Calculated properties

Formula; Symmetry; Case; expt.; Method; Result
MnP-type iron(III) phosphide; Pnma, #62; -; a = 5.79 Å (oP8, on the paper's own axes), density 6.07 g/cm³ (orthorhombic); PBEsol; "lattice constant a 5.104 angstrom; cell length b 3.007 angstrom; c 5.716 angstrom; crystallographic density D_x 6.573 g/cm3; nearest-neighbor distance averaged over all atoms 2.208 angstrom"
ordered SnS1.5Se0.5; P2/m, #10; -; -; PBE+D3(BJ); "lattice constant a 6.413 angstrom; cell length b 3.708 angstrom; c 11.72 angstrom; crystallographic density D_x 4.917 g/cm3; nearest-neighbor distance averaged over all atoms 2.606 angstrom; lattice angle β of the conventional cell 90.04 degrees"
Sr2HfTiO6; P4/m; -; -; PBEsol; "lattice constant a 5.596 angstrom; c 4.053 angstrom; crystallographic density D_x 6.510 g/cm3; nearest-neighbor distance averaged over all atoms 2.105 angstrom; shortest Sr–neighbor distance in the first coordination shell 2.614 angstrom; largest Sr–ligand distance in the first coordination shell 3.071 angstrom"
CoNiSi2; Pmc21, #26; -0.8% biaxial strain parallel to (001); -; PBEsol; "lattice constant a 3.082 angstrom; cell length b 5.704 angstrom; c 5.231 angstrom; crystallographic density D_x 6.276 g/cm3; nearest-neighbor distance averaged over all atoms 2.253 angstrom; shortest Ni–neighbor distance in the first coordination shell 2.273 angstrom"
Bi2FeO6Ru; R3, #146; -1.5% biaxial strain parallel to (0001); -; PBE; "lattice constant a 5.580 angstrom; c 14.18 angstrom; crystallographic density D_x 8.743 g/cm3; nearest-neighbor distance averaged over all atoms 2.078 angstrom; shortest Fe–neighbor distance in the first coordination shell 1.976 angstrom; largest Fe–ligand distance in the first coordination shell 2.174 angstrom"
dimanganese phosphide; P-62m, #189; magnetic ordering: ferromagnetic; "Mn2P (C22 type, P-62m): a = 6.09, c = 3.46 Å; Mn2P (P-62m): density 6.333 g/cm³ (X-ray)"; PBEsol; "lattice constant a 6.000 angstrom; c 3.215 angstrom; crystallographic density D_x 7.001 g/cm3; nearest-neighbor distance averaged over all atoms 2.293 angstrom"
BeHgZn2Te4; C2; -; -; PBEsol; "lattice constant a 8.549 angstrom; cell length b 24.44 angstrom; c 6.043 angstrom; crystallographic density D_x 6.328 g/cm3; nearest-neighbor distance averaged over all atoms 2.591 angstrom; lattice angle β of the conventional cell 135.0 degrees"
AuCo4GaS8; F-43m, #216; at 4 gigapascals; -; PBE; "lattice constant a 9.585 angstrom; crystallographic density D_x 5.725 g/cm3; nearest-neighbor distance averaged over all atoms 2.250 angstrom"
W3MoSe8; Imm2; -1.5% uniaxial strain along [001]; -; rVV10; "lattice constant a 3.364 angstrom; cell length b 26.41 angstrom; c 5.721 angstrom; crystallographic density D_x 8.358 g/cm3; nearest-neighbor distance averaged over all atoms 2.560 angstrom; shortest W–neighbor distance in the first coordination shell 2.556 angstrom"
tetragonal strontium titanium trioxide; -; -2.4% biaxial strain parallel to (001); "unstrained SrTiO3 (isometric, Pm-3m): density 5.13 g/cm³ (single crystal); unstrained SrTiO3 (tetragonal, I4/mcm): a = 5.51, c = 7.798 Å (below 105 K)"; PBE; "lattice constant a 5.430 angstrom; c 8.048 angstrom; crystallographic density D_x 5.136 g/cm3; nearest-neighbor distance averaged over all atoms 2.086 angstrom; shortest Sr–neighbor distance in the first coordination shell 2.604 angstrom; largest Sr–ligand distance in the first coordination shell 2.971 angstrom"
PbGeS2; Pmc21; -1% uniaxial strain along [100]; -; rev-vdW-DF2; "lattice constant a 3.884 angstrom; cell length b 4.307 angstrom; c 11.13 angstrom; crystallographic density D_x 6.134 g/cm3; nearest-neighbor distance averaged over all atoms 2.506 angstrom; shortest S–neighbor distance in the first coordination shell 2.362 angstrom"
PbSe2SnTe; -; isolated sheet; -; rVV10; "lattice constant a 4.146 angstrom; nearest-neighbor distance averaged over all atoms 2.882 angstrom; thickness between the outermost atoms 7.665 angstrom"
2H-stannic sulfide; P-3m1, #164; -; a = 3.62, c = 5.85 Å (CdI2 type), density 4.5 g/cm³ (288 to 298 K); PBE+D3(BJ); "lattice constant a 3.667 angstrom; c 5.799 angstrom; crystallographic density D_x 4.495 g/cm3; nearest-neighbor distance averaged over all atoms 2.582 angstrom; shortest S–neighbor distance in the first coordination shell 2.582 angstrom; largest S–ligand distance in the first coordination shell 2.582 angstrom"
ScTaO4; P-4m2; -; -; LDA; "lattice constant a 3.447 angstrom; c 5.073 angstrom; crystallographic density D_x 7.985 g/cm3; nearest-neighbor distance averaged over all atoms 1.994 angstrom"
GaS2SbTe; Imm2, #44; at 4 gigapascals; -; r2SCAN; "lattice constant a 6.886 angstrom; cell length b 8.899 angstrom; c 8.692 angstrom; crystallographic density D_x 4.779 g/cm3; nearest-neighbor distance averaged over all atoms 2.432 angstrom; shortest Sb–neighbor distance in the first coordination shell 2.500 angstrom"
FeI2; -; sheet; -; PBE; "lattice constant a 4.019 angstrom; nearest-neighbor distance averaged over all atoms 2.826 angstrom; thickness between the outermost atoms 3.226 angstrom; shortest Fe–neighbor distance in the first coordination shell 2.826 angstrom; largest Fe–ligand distance in the first coordination shell 2.826 angstrom"